First-principles data

## Mg5ZnO6 [C2/m, #12], (010)-plane biaxial strain: +1.5%
DFT (PBE) results
lattice constant a: 15.89 Å
lattice constant b: 2.996 Å
lattice constant c: 5.297 Å
density: 3.951 g/cm³
mean distance to the nearest neighbour: 2.135 Å
shortest distance from O to its first shell of neighbours: 2.122 Å

## BiSbSeTe2 [Cm], -1.5% biaxial strain in the (001) plane
PET-OMat-S+D3(BJ) (machine-learned potential) results
volume: 31 Å³ per atom

## iron [Fm-3m, #225]
r2SCAN meta-GGA results
remark: doubtful
elastic constant C44: 272.2 GPa
Poisson's ratio (Hill average): 0.252
longitudinal speed of sound in a polycrystal: 7.779 km/s
transverse speed of sound in a polycrystal: 4.479 km/s
elastic Debye temperature: 688.9 K
experiment: Fe (Im-3m): longitudinal speed of sound = 5.85 km/s (plate (bulk) velocity), transverse speed of sound = 3240 m/s (293 K); Fe (α, Im-3m): Debye temperature = 460 K (calorimetric, specific heat); Fe (α, bcc, Im-3m): Poisson's ratio = 0.29

## MgMoO3 [Cmcm, #63]
LAK results
density of states within about 0.2 eV of the Fermi level: 0.604 states/eV per atom

## BiAlO3 [R3m, #160], pressure: 5 GPa
GLLB-SC results
hole mass (harmonic mean over directions): 0.922 m_e

## KNaPt4Se3S3 [Cm, #8], (001)-plane biaxial strain: -0.8%
DFT (PBE) results
calculated band gap: 1.0 eV

## InAlO3 [R3m], +0.8% uniaxial strain along [0001]
HSE06@PBE results
calculated band gap: 3.6 eV

## LaNiGe2O7 [Cmme, #67]
PBE+U results
lattice constant a: 7.977 Å
lattice constant b: 14.56 Å
lattice constant c: 4.765 Å